Simulation summary

According to HSE12s, the (112̄0) facet of Sc₄Au₂CuGa (No. 166) (4.7 Å slab) has a vacuum work function of 3.77 eV.

At the r²SCAN level, the (0 1 0) facet of CaY₃Bi₄ (No. 13) (8.8 Å slab) shows an average nearest-neighbor distance ⟨d_NN⟩ of 3.106 angstrom, a geometric slab thickness excluding atomic radii of 7.232 angstrom and a shortest interatomic distance of 3.016 angstrom.

At the PBEsol level, MgPb₂Sn₂S₅ (No. 160) shows an enthalpy of formation of -0.67 eV atom⁻¹.

According to HSE06, Sn on the Mg site (Sn(Mg)) in MgZrRuRh (No. 99) (1 out of 8) has a substitution energy E_sub of -1.14 eV.

At the BLYP level, Sb on the Pt site (Sb(Pt)) in Pt₂B (No. 194) (1 out of 16) (remark: doubtful: it includes the strain energy of another functional's geometry) shows a substitution energy E_sub of 0.66 eV.

At the LDA level, the (0 1 0) facet of Pb₄SnSe₄Te (No. 8) (6.5 Å slab) (remark: doubtful: it includes the strain energy of another functional's geometry) shows a surface energy per unit area of 0.62 J/m^2.

According to LDA, NaAgZnSnS₄ (No. 82) has an enthalpy of formation of -0.65 eV atom⁻¹.

At the HISS level, C on the O site (C(O)) (site 1 of 2) in orthorhombic SrZrO₃ (No. 62) (1 out of 24) shows a computed largest gap near E_F of 2.997 eV, a computed ε(lowest unoccupied) − ε(highest occupied) of 2.997 eV, a total magnetic moment per cell of 2 μB and a maximum local spin moment of 1.209 μB.

According to HSE06, a neutral O monovacancy (V(O)) (2-fold site) in PbHfO₃ (No. 46) (30-atom simulation cell, with respect to the elemental phases) (remark: doubtful: it includes the strain energy of another functional's geometry) has a ΔE_f of 5.29 eV.

At the r²SCAN level, the (112̄0) facet of Zr₂ZnN (No. 166) (4.9 Å slab) shows an average nearest-neighbor distance ⟨d_NN⟩ of 2.315 angstrom, a geometric slab thickness excluding atomic radii of 3.504 angstrom and a shortest interatomic distance of 2.084 angstrom.

According to HSE06, a neutral Sr monovacancy (V(Sr)) (13-fold site) in Sr₄ZnIn (No. 123) (24-atom simulation cell, with respect to the elemental phases) (remark: doubtful: it includes the strain energy of another functional's geometry) has a ΔE_f of 1.49 eV.

According to PBEsol, the (1 1 0) facet of Ru₃CoNiAl₅ (No. 99) (6.3 Å slab) has a computed band-gap energy of 0.00 eV.

At the PBEsol level, TaAu5 (C2/m) shows an enthalpy of formation of -0.01 eV atom⁻¹.

According to rev-vdW-DF2, As₂PS₆ (No. 162) has a computed band-gap energy of 0.00 eV.

At the HSE06 level, Sn on the In site (Sn(In)) in ordered YSc₀.₅In₀.₅N₂ (No. 12) (1 out of 4) shows a computed largest gap near E_F of 1.884 eV and a computed ε(lowest unoccupied) − ε(highest occupied) of 0.000 eV.

According to MS0, a film with its surfaces parallel to the (110) planes of Ir₄Zn₅ (parent-cubic {100} orientation, thickness of about 11 Å, with replacement of the outermost zinc by cadmium) has a vacuum work function of 4.90 eV.

According to r²SCAN, In₄GaAs₃N₂ (No. 12) has a volume per atom of 18.6 Å³/atom.

At the PET-OMAD-S (machine-learned potential) level, Si substituting for C (site 3 of 3) in TaNbW2C3 (R3m) (1 in 12) shows a substitution energy E_sub of 2.86 eV.

According to PET-OMat-S+D3(BJ) (machine-learned potential), Hf₃S₅Te (No. 146) has an enthalpy of formation of -1.55 eV atom⁻¹.

According to PBEsol, Ti₄MoN₄ (No. 87) has an enthalpy of formation of -1.65 eV atom⁻¹.

At the PBEsol level, Mg on the Cu site (Mg(Cu)) in CuSbF₆ (No. 163) (1 out of 6) shows an electronic DOS in a window of about ±0.4 eV centered on the Fermi energy of 0.195 states/eV per atom.

At the PBEsol level, a neutral In-on-Rb antisite in RbIn4 (I4/mmm) (25-atom cell) shows an electronic DOS in a window of about ±0.4 eV centered on the Fermi energy of 0.371 states/eV per atom.

At the HSE06 level, the (1 1 0) facet of YMoN₃ (No. 11) (11.9 Å slab) shows a computed band-gap energy of 2.38 eV.

According to r²SCAN+D3(BJ), a neutral Ti-on-Na antisite defect (Ti(Na)) in Na₂TiF₆ (No. 162) (27-atom supercell) has a total magnetic moment per cell of 3 μB.

According to HISS+SOC, the (1 0 0) facet of MgIrZn₂ (No. 139) (7.6 Å slab) has a vacuum work function of 4.17 eV.

According to r²SCAN, a two-dimensional (2D) nanosheet of LiSnBr₃ has an electron affinity χ of 3.48 eV.

At the EAM (force field) level, Ta₅W₄ (No. 139) shows a bulk modulus B_0 of 236 GPa.

According to HSE06, the (112̄0) facet of MgLa₂SnO₆ (No. 148) (5.7 Å slab) has an IP of 6.65 eV.

At the PET-OMat-S (machine-learned potential) level, a neutral Ni monovacancy (V(Ni)) (site 1 of 5) in LaScNi₁₀ (No. 47) (24-atom simulation cell, with respect to the elemental phases) shows a ΔE_f of 1.59 eV.

According to LDA, a neutral Fe-on-Co antisite defect (Fe(Co)) in FeCo₂S₄ (No. 141) (28-atom supercell) has an electronic DOS in a window of about ±0.4 eV centered on the Fermi energy of 0.813 states/eV per atom.

According to MACE-MPA-0 (machine-learned potential), Y₂SnN (No. 166) has a second-order elastic constant C44 of 43.98 GPa, a Hill-averaged Poisson ratio of 0.249, a longitudinal sound speed in the polycrystalline material of 4.691 km s⁻¹, a transverse elastic wave velocity in the polycrystal of 2.711 km s⁻¹ and a θ_D from the mean sound velocity of 324.7 K.

According to r²SCAN, a neutral Rh monovacancy (V(Rh)) (site 2 of 4) in Mg₃LaRh₈ (No. 8) (36-atom simulation cell, with respect to the elemental phases) has a ΔE_f of 1.32 eV.